Calculations on C15 YIr2 in Fd-3m with r²SCAN yield an elastic shear modulus of 91 GPa and an elastic modulus (E) of 240 GPa. With r²SCAN, we obtain for Sr2CN2Br2 in #12 an elastic shear modulus of 17 GPa and an elastic modulus (E) of 44 GPa. With r²SCAN, we obtain for MnPd4 in I4/m an elastic shear modulus of 53 GPa and an elastic modulus (E) of 144 GPa. With r²SCAN, we obtain for FeVP in #62 an elastic shear modulus of 138 GPa and an elastic modulus (E) of 345 GPa. With r²SCAN, we obtain for Ni4Cu3NaO12 in #204 an elastic shear modulus of 91 GPa and an elastic modulus (E) of 239 GPa. Calculations on (NH4)2Cu(C2O4)2 in #14 with r2SCAN+rVV10 yield an elastic shear modulus of 11 GPa and an elastic modulus (E) of 29 GPa. Calculations on Pt2Sr2Ge in #15 with r²SCAN yield an elastic shear modulus of 34 GPa and an elastic modulus (E) of 88 GPa. Calculations on InSb2Se3 in #2 with r2SCAN+rVV10 yield an elastic shear modulus of 16 GPa and an elastic modulus (E) of 41 GPa. With r²SCAN, we obtain for Ni5Ca in #191 an elastic shear modulus of 72 GPa and an elastic modulus (E) of 184 GPa. With r2SCAN+rVV10, we obtain for BaS2 in #15 an elastic shear modulus of 14 GPa and an elastic modulus (E) of 38 GPa. With r²SCAN, we obtain for Cs2S2 in #71 an elastic shear modulus of 4 GPa and an elastic modulus (E) of 10 GPa. With r2SCAN+rVV10, we obtain for CaAs2P in #2 an elastic shear modulus of 33 GPa and an elastic modulus (E) of 81 GPa.